Computed values

The (0 0 1) surface plane of bcc In (9.3-Å-thick slab) was studied in GGA-PBEsol, where its work function Φ equals 3.9 eV. In the lab, In (phase not stated) shows a work function of 4.12 eV (polycrystal or average over low-index faces).